Task: estimate the transition-state theory on r2SCAN+rVV10 result for the etch step (*Si)(*SiH)2Si(OH) + H2O(g) + NH3(g) → (*Si)(*SiH)Si(OH)2 + *SiH2 + NH3(g) (H2O breaking the Si-Si chain bond, with NH3 as the proton's relay) on H-Si(110) surface with each top Si atom singly terminated (supercell cross-section 1.25 nm²) (remark: this method missed its lab check on barriers).
Answer: decadic logarithm of the barrier-crossing rate constant in s⁻¹ from the adsorbed state at 25 °C -24.8, decadic logarithm of the barrier-crossing rate constant in s⁻¹ from the adsorbed state at 250 °C -9.5 and decadic logarithm of the barrier-crossing rate constant in s⁻¹ from the adsorbed state at 600 °C -1.4

Task: estimate the transition-state theory on r2SCAN+rVV10 result for the reaction H* + H* → H2(g) (recombinative desorption) at neighbouring atoms of two dimers in one row (Si-H and Ge-H) on H-covered Si(001)-2×1 (2.36 nm² cell) (remark: this method missed its lab check on barriers).
Answer: log10 of the rate coefficient for crossing the barrier, in s⁻¹, at 400 °C -0.7, log10 of the rate coefficient for crossing the barrier, in s⁻¹, at 600 °C 2.8, log10 of the rate coefficient for crossing the barrier, in s⁻¹, at 800 °C 4.9 and log10 of the rate coefficient for crossing the barrier, in s⁻¹, at 1000 °C 6.4

Q: What does transition-state theory on r2SCAN+rVV10 give for the reaction O-Hf(NEtMe)3* + H2Se → O-Hf(NEtMe)2(SeH)* + HNEtMe (co-reactant's ligand exchange; following O-H* + Hf(NEtMe)4 → O-Hf(NEtMe)3* + HNEtMe; the grafted Hf is bonded to one O and one OH of the surface) on silanol-terminated SiO2(101) in the α-cristobalite structure, αOH = 4.9 OH/nm² (single silanols only) (periodic surface cell, 1.63 nm²) (remark: this method missed its lab check on barriers; a lower path may exist)?
A: The log k (base 10, s⁻¹) referenced to the adsorbed state, T = 300 °C is 7.6 and the log k (base 10, s⁻¹) referenced to the adsorbed state, T = 400 °C is 8.3.

Q: What does transition-state theory on RPBE//r2SCAN+rVV10 give for the reaction Be (adatom) + Ga (top layer) → Be (top layer) + Ga (adatom) (an adatom's exchange into the top layer) on clean GaN(11-20) (1.14 nm² cell) (remark: not checked against measurements)?
A: The log10 of the rate coefficient for crossing the barrier, in s⁻¹, at 700 °C is 9.9, the log10 of the rate coefficient for crossing the barrier, in s⁻¹, at 900 °C is 10.5 and the log10 of the rate coefficient for crossing the barrier, in s⁻¹, at 1100 °C is 10.9.